Computed values

crystal & space group & case & functional & remark & result \\
\hline
corundum-type Ga2O3 & - & silver substitutional on gallium (Ag_{Ga}) & HSE & - & highest thermodynamically stable charge state 2 e; lowest stable charge state -2 e \\
baddeleyite (ZrO2) & - & chlorine at an interstitial site (Cl_{i}) & r²SCAN with HSE06 band edges & a lower state may be missing; a further charge may be stable & highest thermodynamically stable charge state 3 e; lowest stable charge state -1 e \\
cristobalite-like GeSe2 & I-42d, No. 122 & hydrogen at an interstitial site (H_{i}) & DD-RSH-CAM & not checked against measurements & highest thermodynamically stable charge state 1 e; lowest stable charge state -1 e \\
zinc-blende GaAs & F-43m & Ca on Ga's site & r²SCAN with HSE06 band edges & this method missed its lab check & highest thermodynamically stable charge state 1 e \\